Simulation summary

1. F-terminated Si(100)-(2×1) (one F per dimer atom), etch step (*Si)2(*SiF)CF + HF(g) → (*Si)(*SiF)CHF + *SiF (HF breaking the C-Si back bond; C in place of the reacting Si atom), in-plane cell area of 1.18 nm²: r2SCAN+rVV10 (remark: not checked against measurements) reactant adsorption energy (negative if bound) -0.43 eV, energy of the product state with respect to the non-interacting reactants -0.99 eV
2. α-cristobalite SiO2(101) with single silanols (one OH per surface Si) at 4.9 per nm², reaction O-GaMe2* + O3 → O-GaMe(CH2-OOOH)* (oxidant's insertion; following O-H* + GaMe3 → O-GaMe2* + CH4; the grafted Ga is bonded to one O and one OH of the surface), surface supercell of 1.63 nm²: RPBE//r2SCAN+rVV10 (remark: not checked against measurements; an electron probably moves on adsorption; the surface has already gained unpaired spins) adsorption energy before reaction (negative if bound) -0.08 eV